Relaxed structures from a DFT study of SiH3N(CH3)2 adsorbed on Si-terminated PtSi(011) (axes b < a < c) precovered with 5.1 F per nm²

They can include metastable forms and reference structures, such as a clean host or a free molecule. Learned potentials proposed many of the starting structures, and made any amorphous part.

A slab (C2F8H9NPt48Si49), relaxed in rev-vdW-DF2 with the first 48 atoms held:
117
Lattice="13.2958 0 0 -5.9615 11.8844 0 0 0 27.5" pbc="T T F"
Si 6.135 1.099 6
Si 12.101 1.52 6
Si 1.321 4.07 6
Si 7.286 4.491 6
Si -3.494 7.041 6
Si 2.472 7.462 6
Si 4.988 10.012 6
Si -2.342 10.433 6
Pt 3.877 0.831 6.859
Pt 8.06 2.352 6.859
Pt -0.938 3.802 6.859
Pt 3.245 5.323 6.859
Pt 7.544 6.773 6.859
Pt -1.569 8.294 6.859
Pt 2.729 9.744 6.859
Pt 6.912 11.265 6.859
Pt 10.164 0.376 7.21
Pt 1.167 1.826 7.21
Pt 5.35 3.347 7.21
Pt 9.648 4.797 7.21
Pt 0.535 6.318 7.21
Pt 4.834 7.768 7.21
Pt -4.279 9.289 7.21
Pt 0.019 10.739 7.21
Si 7.906 0.108 8.069
Si 10.422 2.658 8.069
Si 3.091 3.079 8.069
Si 5.607 5.629 8.069
Si -1.723 6.051 8.069
Si 0.793 8.601 8.069
Si 6.758 9.022 8.069
Si -4.021 11.572 8.069
Si 4.608 0.151 9.099
Si 7.124 2.701 9.099
Si -0.206 3.122 9.099
Si 2.31 5.672 9.099
Si 8.275 6.093 9.099
Si -2.505 8.643 9.099
Si 3.461 9.065 9.099
Si 5.977 11.615 9.099
Pt 0.567 0.984 9.958
Pt 4.866 2.433 9.958
Pt 9.049 3.955 9.958
Pt 0.051 5.405 9.958
Pt 4.234 6.926 9.958
Pt 8.533 8.376 9.958
Pt -0.58 9.897 9.958
Pt 3.719 11.347 9.958
Pt 6.945 0.466 10.276
Pt 11.179 1.953 10.273
Pt 2.119 3.436 10.255
Pt 6.342 4.931 10.278
Pt -2.687 6.407 10.267
Pt 1.554 7.896 10.263
Pt 5.794 9.384 10.271
Pt -3.266 10.865 10.265
Si 2.865 1.291 11.058
Si 8.941 1.643 11.081
Si -1.954 4.262 11.079
Si 4.085 4.627 11.145
Si 6.522 7.237 11.068
Si -0.691 7.588 11.067
Si 1.71 10.205 11.078
Si 7.789 10.558 11.077
Si -0.447 1.204 12.288
Si 5.559 1.61 12.266
Si 8.045 4.163 12.276
Si 0.742 4.582 12.294
Si 3.235 7.157 12.305
Si 9.205 7.57 12.276
Si -1.58 10.111 12.284
Si 4.388 10.538 12.29
Pt 1.57 2.381 13.025
Pt 0.884 6.899 13.034
Pt 3.593 0.401 13.15
Pt 10.513 0.955 13.084
Pt 5.711 3.92 13.069
Pt 10.028 5.357 13.06
Pt 7.273 6.351 13.149
Pt 5.236 8.335 13.062
Pt -3.928 9.871 13.07
Pt 0.405 11.293 13.084
Pt 7.85 1.885 13.182
Pt -1.227 3.382 13.17
Pt -1.794 7.835 13.161
Pt 2.435 9.33 13.171
Pt 6.698 10.809 13.177
Pt 3.061 4.892 13.352
Si 1.323 0.147 14.089
Si 3.85 2.659 14.053
Si 9.804 3.12 14.108
Si -1.028 5.685 14.063
Si 5.058 6.115 14.115
Si 7.481 8.655 14.097
Si 0.17 9.05 14.1
Si 2.656 11.621 14.114
H 2.646 4.975 15.179
F 1.093 0.32 15.673
F 4.015 2.512 15.653
F 9.552 3.266 15.69
F -0.823 5.555 15.66
F 4.909 6.3 15.713
F 7.702 8.476 15.68
F -0.073 9.158 15.687
F 2.889 11.449 15.695
H 1.05 3.945 16.642
Si 2.026 5.062 16.681
H 1.535 6.462 16.709
H 2.789 2.732 18.05
N 3.118 4.816 17.961
H 3.624 6.861 18.118
H 4.497 3.219 18.198
H 5.006 5.743 18.251
C 3.462 3.492 18.465
C 3.943 5.886 18.508
H 3.373 3.481 19.564
H 3.85 5.899 19.607

A slab (C2F8H9NPt48Si49), relaxed in rev-vdW-DF2 with the first 48 atoms held:
117
Lattice="13.2958 0 0 -5.9615 11.8844 0 0 0 27.5" pbc="T T F"
Si 6.135 1.099 6
Si 12.101 1.52 6
Si 1.321 4.07 6
Si 7.286 4.491 6
Si -3.494 7.041 6
Si 2.472 7.462 6
Si 4.988 10.012 6
Si -2.342 10.433 6
Pt 3.877 0.831 6.859
Pt 8.06 2.352 6.859
Pt -0.938 3.802 6.859
Pt 3.245 5.323 6.859
Pt 7.544 6.773 6.859
Pt -1.569 8.294 6.859
Pt 2.729 9.744 6.859
Pt 6.912 11.265 6.859
Pt 10.164 0.376 7.21
Pt 1.167 1.826 7.21
Pt 5.35 3.347 7.21
Pt 9.648 4.797 7.21
Pt 0.535 6.318 7.21
Pt 4.834 7.768 7.21
Pt -4.279 9.289 7.21
Pt 0.019 10.739 7.21
Si 7.906 0.108 8.069
Si 10.422 2.658 8.069
Si 3.091 3.079 8.069
Si 5.607 5.629 8.069
Si -1.723 6.051 8.069
Si 0.793 8.601 8.069
Si 6.758 9.022 8.069
Si -4.021 11.572 8.069
Si 4.608 0.151 9.099
Si 7.124 2.701 9.099
Si -0.206 3.122 9.099
Si 2.31 5.672 9.099
Si 8.275 6.093 9.099
Si -2.505 8.643 9.099
Si 3.461 9.065 9.099
Si 5.977 11.615 9.099
Pt 0.567 0.984 9.958
Pt 4.866 2.433 9.958
Pt 9.049 3.955 9.958
Pt 0.051 5.405 9.958
Pt 4.234 6.926 9.958
Pt 8.533 8.376 9.958
Pt -0.58 9.897 9.958
Pt 3.719 11.347 9.958
Pt 6.934 0.467 10.269
Pt 11.173 1.957 10.269
Pt 2.12 3.438 10.265
Pt 6.362 4.924 10.261
Pt -2.694 6.414 10.258
Pt 1.544 7.902 10.275
Pt 5.805 9.362 10.278
Pt -3.264 10.873 10.27
Si 2.85 1.299 11.076
Si 8.926 1.649 11.071
Si -1.962 4.271 11.068
Si 4.111 4.626 11.06
Si -0.701 7.591 11.075
Si 1.701 10.213 11.081
Si 7.784 10.562 11.064
Si 6.544 7.211 11.161
Si -0.46 1.232 12.277
Si 5.511 1.631 12.287
Si 7.998 4.211 12.289
Si 0.691 4.609 12.285
Si 3.191 7.176 12.27
Si 9.184 7.592 12.304
Si -1.605 10.135 12.288
Si 4.352 10.545 12.278
Pt 5.665 3.96 13.034
Pt 10.012 5.378 13.025
Pt 10.488 0.972 13.066
Pt 1.527 2.404 13.069
Pt 0.858 6.915 13.079
Pt 5.187 8.346 13.075
Pt -3.956 9.909 13.059
Pt 6.651 10.841 13.14
Pt 0.377 11.313 13.081
Pt 3.562 0.438 13.176
Pt 7.806 1.903 13.153
Pt -1.254 3.401 13.17
Pt 2.989 4.878 13.15
Pt -1.811 7.85 13.167
Pt 2.405 9.35 13.183
Pt 7.251 6.419 13.381
Si 9.761 3.129 14.045
Si 1.284 0.173 14.094
Si 3.777 2.736 14.092
Si -1.039 5.702 14.09
Si 4.897 6.115 14.068
Si 7.436 8.762 14.116
Si 0.138 9.073 14.112
Si 2.629 11.651 14.106
H 7.719 5.996 15.176
F 9.474 3.278 15.627
F 1.021 0.288 15.675
F 4.03 2.598 15.674
F -0.832 5.55 15.684
F 4.671 6.185 15.665
F 7.656 8.777 15.716
F -0.129 9.198 15.694
F 2.86 11.502 15.69
Si 7.655 5.792 16.8
H 7.158 4.402 16.953
H -2.578 7.327 17.033
H 6.723 6.87 17.198
H 9.14 8.087 17.387
H -2.379 4.775 17.471
N 9.165 5.978 17.567
C -3.474 7.279 17.676
H 9.436 3.927 17.994
C 9.985 4.872 18.051
H -3.152 7.447 18.717
H 10.254 5.06 19.105

A slab (C2F8H9NPt48Si49), relaxed in rev-vdW-DF2 with the first 48 atoms held:
117
Lattice="13.2958 0 0 -5.9615 11.8844 0 0 0 27.5" pbc="T T F"
Si 6.135 1.099 6
Si 12.101 1.52 6
Si 1.321 4.07 6
Si 7.286 4.491 6
Si -3.494 7.041 6
Si 2.472 7.462 6
Si 4.988 10.012 6
Si -2.342 10.433 6
Pt 3.877 0.831 6.859
Pt 8.06 2.352 6.859
Pt -0.938 3.802 6.859
Pt 3.245 5.323 6.859
Pt 7.544 6.773 6.859
Pt -1.569 8.294 6.859
Pt 2.729 9.744 6.859
Pt 6.912 11.265 6.859
Pt 10.164 0.376 7.21
Pt 1.167 1.826 7.21
Pt 5.35 3.347 7.21
Pt 9.648 4.797 7.21
Pt 0.535 6.318 7.21
Pt 4.834 7.768 7.21
Pt -4.279 9.289 7.21
Pt 0.019 10.739 7.21
Si 7.906 0.108 8.069
Si 10.422 2.658 8.069
Si 3.091 3.079 8.069
Si 5.607 5.629 8.069
Si -1.723 6.051 8.069
Si 0.793 8.601 8.069
Si 6.758 9.022 8.069
Si -4.021 11.572 8.069
Si 4.608 0.151 9.099
Si 7.124 2.701 9.099
Si -0.206 3.122 9.099
Si 2.31 5.672 9.099
Si 8.275 6.093 9.099
Si -2.505 8.643 9.099
Si 3.461 9.065 9.099
Si 5.977 11.615 9.099
Pt 0.567 0.984 9.958
Pt 4.866 2.433 9.958
Pt 9.049 3.955 9.958
Pt 0.051 5.405 9.958
Pt 4.234 6.926 9.958
Pt 8.533 8.376 9.958
Pt -0.58 9.897 9.958
Pt 3.719 11.347 9.958
Pt 6.949 0.466 10.244
Pt 11.185 1.956 10.307
Pt 2.116 3.44 10.28
Pt 6.356 4.924 10.283
Pt -2.688 6.409 10.271
Pt 1.552 7.92 10.3
Pt 5.788 9.373 10.259
Pt -3.265 10.87 10.282
Si 2.854 1.304 11.078
Si 8.949 1.621 11.068
Si -1.968 4.273 11.095
Si 4.103 4.624 11.085
Si 6.523 7.235 11.069
Si -0.697 7.592 11.088
Si 1.721 10.22 11.139
Si 7.782 10.559 11.055
Si 4.357 10.532 12.228
Si -0.469 1.224 12.289
Si 5.498 1.619 12.267
Si 8.022 4.198 12.288
Si 0.703 4.604 12.293
Si 3.181 7.161 12.295
Si 9.187 7.56 12.293
Si -1.643 10.106 12.283
Pt 0.331 11.267 12.914
Pt 5.188 8.33 13.032
Pt 10.48 0.908 13.145
Pt 7.814 1.927 13.071
Pt 1.515 2.402 13.113
Pt 5.665 3.928 13.086
Pt 10.015 5.365 13.08
Pt 0.865 6.916 13.101
Pt -3.967 9.872 13.074
Pt 6.665 10.807 13.133
Pt 3.536 0.421 13.186
Pt -1.256 3.391 13.187
Pt 3.004 4.867 13.199
Pt 7.221 6.361 13.167
Pt -1.809 7.832 13.176
Pt 2.454 9.382 13.278
Si 1.256 0.14 14.075
Si 3.805 2.694 14.097
Si 9.751 3.082 14.064
Si -1.034 5.69 14.114
Si 4.951 6.124 14.075
Si 7.43 8.658 14.089
Si 0.167 9.114 14.086
Si 3.167 11.354 14.544
F 8.033 0.172 15.523
F 9.404 3.236 15.634
F -0.184 9.33 15.648
F 0.981 0.24 15.67
F -0.765 5.499 15.695
F 4.742 6.287 15.675
F 7.637 8.512 15.678
F 4.165 10.743 15.66
H 4.915 0.555 15.997
N 4.075 2.525 16.035
H 6.21 2.621 15.986
H 5.405 4.204 16.231
H 3.142 0.6 16.263
H 2.715 4.818 16.444
C 4.092 1.089 16.494
H 1.426 2.691 16.476
C 5.376 3.14 16.48
Si 2.66 3.403 16.871
H 4.255 1.073 17.582
H 5.467 3.015 17.569
H 2.988 3.229 18.313

A slab (C2F8H9NPt48Si49), relaxed in rev-vdW-DF2 with the first 48 atoms held:
117
Lattice="13.2958 0 0 -5.9615 11.8844 0 0 0 27.5" pbc="T T F"
Si 6.135 1.099 6
Si 12.101 1.52 6
Si 1.321 4.07 6
Si 7.286 4.491 6
Si -3.494 7.041 6
Si 2.472 7.462 6
Si 4.988 10.012 6
Si -2.342 10.433 6
Pt 3.877 0.831 6.859
Pt 8.06 2.352 6.859
Pt -0.938 3.802 6.859
Pt 3.245 5.323 6.859
Pt 7.544 6.773 6.859
Pt -1.569 8.294 6.859
Pt 2.729 9.744 6.859
Pt 6.912 11.265 6.859
Pt 10.164 0.376 7.21
Pt 1.167 1.826 7.21
Pt 5.35 3.347 7.21
Pt 9.648 4.797 7.21
Pt 0.535 6.318 7.21
Pt 4.834 7.768 7.21
Pt -4.279 9.289 7.21
Pt 0.019 10.739 7.21
Si 7.906 0.108 8.069
Si 10.422 2.658 8.069
Si 3.091 3.079 8.069
Si 5.607 5.629 8.069
Si -1.723 6.051 8.069
Si 0.793 8.601 8.069
Si 6.758 9.022 8.069
Si -4.021 11.572 8.069
Si 4.608 0.151 9.099
Si 7.124 2.701 9.099
Si -0.206 3.122 9.099
Si 2.31 5.672 9.099
Si 8.275 6.093 9.099
Si -2.505 8.643 9.099
Si 3.461 9.065 9.099
Si 5.977 11.615 9.099
Pt 0.567 0.984 9.958
Pt 4.866 2.433 9.958
Pt 9.049 3.955 9.958
Pt 0.051 5.405 9.958
Pt 4.234 6.926 9.958
Pt 8.533 8.376 9.958
Pt -0.58 9.897 9.958
Pt 3.719 11.347 9.958
Pt 6.938 0.469 10.272
Pt 11.175 1.956 10.274
Pt 2.126 3.437 10.271
Pt 6.362 4.925 10.271
Pt -2.689 6.411 10.274
Pt 1.546 7.896 10.269
Pt 5.79 9.38 10.269
Pt -3.268 10.867 10.273
Si 2.857 1.293 11.085
Si 8.933 1.645 11.08
Si -1.963 4.267 11.08
Si 4.12 4.615 11.078
Si 6.519 7.237 11.074
Si -0.697 7.587 11.081
Si 1.705 10.209 11.072
Si 7.784 10.558 11.073
Si -0.461 1.212 12.282
Si 5.523 1.62 12.294
Si 8.028 4.175 12.29
Si 0.704 4.592 12.287
Si 3.214 7.144 12.286
Si 9.189 7.561 12.289
Si -1.604 10.12 12.288
Si 4.375 10.539 12.287
Pt 10.496 0.958 13.079
Pt 1.538 2.388 13.065
Pt 5.681 3.927 13.076
Pt 10.015 5.358 13.079
Pt 0.868 6.898 13.069
Pt 5.201 8.327 13.07
Pt -3.951 9.867 13.08
Pt 0.39 11.297 13.07
Pt 3.568 0.415 13.191
Pt 7.828 1.891 13.173
Pt -1.249 3.392 13.174
Pt 3.012 4.863 13.168
Pt 7.232 6.357 13.165
Pt -1.802 7.838 13.179
Pt 2.428 9.328 13.159
Pt 6.678 10.805 13.166
Si 1.28 0.159 14.082
Si 3.785 2.72 14.107
Si 9.78 3.118 14.111
Si -1.029 5.687 14.107
Si 4.966 6.088 14.104
Si 7.443 8.651 14.096
Si 0.169 9.055 14.091
Si 2.638 11.626 14.104
F 1.021 0.32 15.663
F 4.013 2.559 15.691
F 9.525 3.253 15.691
F -0.802 5.535 15.691
F 4.716 6.223 15.684
F 7.664 8.469 15.679
F -0.023 9.182 15.684
F 2.864 11.449 15.684
H -2.276 11.295 15.859
H -2.868 8.767 16.069
C -2.223 11.266 16.978
C -2.827 8.911 17.17
H -1.174 11.024 17.225
H 3.5 0.387 17.346
H -1.811 8.628 17.497
N -3.125 10.285 17.524
H -3.552 8.223 17.625
H 7.475 10.446 17.683
Si -4.557 10.678 18.443
H 1.523 0.224 18.828
H -4.584 9.79 19.643

A slab (C2F8H9NPt48Si49), relaxed in rev-vdW-DF2 with the first 48 atoms held:
117
Lattice="13.2958 0 0 -5.9615 11.8844 0 0 0 27.5" pbc="T T F"
Si 6.135 1.099 6
Si 12.101 1.52 6
Si 1.321 4.07 6
Si 7.286 4.491 6
Si -3.494 7.041 6
Si 2.472 7.462 6
Si 4.988 10.012 6
Si -2.342 10.433 6
Pt 3.877 0.831 6.859
Pt 8.06 2.352 6.859
Pt -0.938 3.802 6.859
Pt 3.245 5.323 6.859
Pt 7.544 6.773 6.859
Pt -1.569 8.294 6.859
Pt 2.729 9.744 6.859
Pt 6.912 11.265 6.859
Pt 10.164 0.376 7.21
Pt 1.167 1.826 7.21
Pt 5.35 3.347 7.21
Pt 9.648 4.797 7.21
Pt 0.535 6.318 7.21
Pt 4.834 7.768 7.21
Pt -4.279 9.289 7.21
Pt 0.019 10.739 7.21
Si 7.906 0.108 8.069
Si 10.422 2.658 8.069
Si 3.091 3.079 8.069
Si 5.607 5.629 8.069
Si -1.723 6.051 8.069
Si 0.793 8.601 8.069
Si 6.758 9.022 8.069
Si -4.021 11.572 8.069
Si 4.608 0.151 9.099
Si 7.124 2.701 9.099
Si -0.206 3.122 9.099
Si 2.31 5.672 9.099
Si 8.275 6.093 9.099
Si -2.505 8.643 9.099
Si 3.461 9.065 9.099
Si 5.977 11.615 9.099
Pt 0.567 0.984 9.958
Pt 4.866 2.433 9.958
Pt 9.049 3.955 9.958
Pt 0.051 5.405 9.958
Pt 4.234 6.926 9.958
Pt 8.533 8.376 9.958
Pt -0.58 9.897 9.958
Pt 3.719 11.347 9.958
Pt 1.544 7.904 10.243
Pt 6.936 0.47 10.309
Pt 11.176 1.956 10.269
Pt 2.124 3.437 10.288
Pt 6.361 4.921 10.277
Pt -2.669 6.424 10.3
Pt 5.788 9.38 10.267
Pt -3.271 10.865 10.268
Si 2.856 1.295 11.073
Si 8.945 1.64 11.092
Si -1.954 4.266 11.086
Si 4.116 4.621 11.082
Si 6.532 7.233 11.069
Si -0.69 7.607 11.136
Si 1.681 10.205 11.071
Si 7.783 10.556 11.062
Si -1.603 10.108 12.235
Si -0.447 1.206 12.292
Si 5.541 1.603 12.279
Si 8.054 4.165 12.287
Si 0.729 4.541 12.283
Si 3.222 7.125 12.276
Si 9.22 7.546 12.295
Si 4.391 10.54 12.288
Pt 0.867 6.829 12.908
Pt 5.226 8.314 13.047
Pt 10.51 0.958 13.078
Pt 1.553 2.368 13.113
Pt 5.716 3.906 13.087
Pt 10.039 5.353 13.1
Pt 2.456 9.339 13.082
Pt -3.937 9.854 13.052
Pt 3.581 0.412 13.168
Pt 7.832 1.877 13.183
Pt -1.237 3.377 13.172
Pt 3.046 4.835 13.205
Pt 7.259 6.342 13.157
Pt 6.686 10.787 13.154
Pt 0.346 11.258 13.156
Pt -1.771 7.88 13.276
Si 1.29 0.113 14.074
Si 3.838 2.686 14.101
Si 9.795 3.106 14.11
Si -0.98 5.716 14.084
Si 4.982 6.105 14.069
Si 7.467 8.641 14.089
Si 2.623 11.587 14.069
Si -0.322 9.385 14.539
F 0.794 8.724 15.514
F -0.631 5.482 15.644
F 2.89 11.388 15.647
F 1.034 0.209 15.672
F 9.504 3.24 15.692
F 4.777 6.277 15.67
F 7.69 8.48 15.674
F -1.309 10.004 15.673
H 4.944 0.589 16.029
N 4.079 2.542 16.037
H 6.212 2.676 16.012
H 3.17 0.602 16.248
H 5.379 4.241 16.267
H 1.415 2.706 16.427
H 2.702 4.833 16.418
C 4.103 1.11 16.503
C 5.365 3.174 16.504
Si 2.643 3.418 16.844
H 4.237 1.1 17.595
H 5.442 3.038 17.593
H 2.946 3.241 18.292
